Calculated properties

* Cu2ZnSiS4 (space group Pmn21), +4.5% uniaxial strain along [010]: r²SCAN0 calculated Eg 3.7 eV; vs measured: unstrained Cu2ZnSiS4 (wurtz-stannite, Pmn21): band gap = 3.1 eV (indirect, E parallel to c, extrapolated to 0 K)
* Ba2 Bi1 K1 O5 (space group Immm, no. 71), -1% biaxial strain in the (010) plane: SG4 electron effective mass m* 0.75 m_e
* W2 Zr3 (space group I4/mmm, no. 139): r²SCAN+SOC V/N 20 Å3/atom
* ordered MnTa0.5Nb0.5O4 (space group P2, no. 3): SevenNet-0 (machine-learned potential) bulk elastic modulus 147 GPa
* Ta3NbRu2 (space group P1): OFR2 (remark: doubtful: the cells may differ in a second way, such as a distortion that only some of them made, so their differences needn't come from the stated change) density of states within about 0.4 eV of the Fermi energy 0.745 states/eV per atom
* Cu1 Pb1 Y1 (space group P63/mmc, no. 194): DFT-PBEsol crystallographic density Dx 9.128 g/cm3, average distance from each atom to its closest neighbor 2.815 angstrom, lattice parameter a 4.545 angstrom, cell parameter along the c axis 7.314 angstrom, average Y-site bond length (12 nearest neighbors) 3.198 angstrom
* Co1 Ta3 (space group Cmcm, no. 63), on the lattice of Ta3Rh: DFT-PBEsol average distance from each atom to its closest neighbor 2.751 angstrom, average Co-site bond length (14 nearest neighbors) 2.961 angstrom
* Hf3NbRh12 (space group Im-3m), at 2 GPa: DFT-PBEsol calculated Eg 0.0 eV